Simulation summary

TlPbBr₃ (Cmcm); DFT (LDA) (remark: doubtful: it includes the strain energy of another functional's geometry); formation energy -1.10 eV/atom
CaNiAsN (P4/nmm); MACE-MPA-0 (machine-learned potential); formation energy -0.69 eV/atom
Rb₄SSe (R-3m); DFT-r2SCAN; formation energy -1.25 eV/atom
Sr₈AsP₅ (I-4); DFT-PBEsol; formation energy -1.06 eV/atom
Cd₂Sn₂PSb₃ (C2); DFT-r2SCAN; formation energy -0.09 eV/atom
LaCu₂GaSn (P4/nmm); SevenNet-0 (machine-learned potential); formation energy -0.48 eV/atom
NiVO₄ (C2/m); r²SCAN+rVV10 (remark: doubtful: it includes the strain energy of another functional's geometry); formation energy -1.89 eV/atom
ScCoCuIn (F-43m); DFT-r2SCAN (remark: doubtful: it includes the strain energy of another functional's geometry); formation energy -0.27 eV/atom
CaNiAgGe (P4/nmm); DFT-HSE06 (remark: doubtful: it includes the strain energy of another functional's geometry); formation energy -0.32 eV/atom
Pd₂NiSn₄ (R-3m); DFT-r2SCAN; formation energy -0.32 eV/atom
Ag₉Cu (C2/m); DFT-HSE06 (remark: doubtful: it includes the strain energy of another functional's geometry); formation energy 0.03 eV/atom
Ta₂Ni₅ (Ibam); DFT-r2SCAN; formation energy -0.25 eV/atom